{"formula": "individual In adatom at the Ir(111) B-step with triangular microfacets", "xc": "RPBE", "ΔE(terrace → step foot) [eV]": -0.581}